First-principles data

Formula  System  Method  Closest fluorine–sulfur distance, charge state +1 [Å]
3R-MoS₂  F interstitial  DD-RSH-CAM  1.53